[MACE-MPA-0 (machine-learned potential)] HfTa2Nb2N5 (I4mm), -0.8% biaxial strain in the (001) plane: volume = 11.1 Å³ per atom
[PBEsol] NaCl-type MgSe: volume = 20.2 Å³ per atom
[SevenNet-0 (machine-learned potential)] potassium iron selenide (KFeSe2) (C2/c), -1.5% (001) biaxial strain: volume = 27.8 Å³ per atom
[PBE+D3] ordered InGa0.5Al0.5S3 (R3): volume = 20.0 Å³ per atom